DFT results

When monoclinic Ca6AuMg (C2/m) is calculated with PBE, the density of electronic states g(E) within roughly 0.2 eV on either side of the Fermi level is 1.159 states/eV per atom.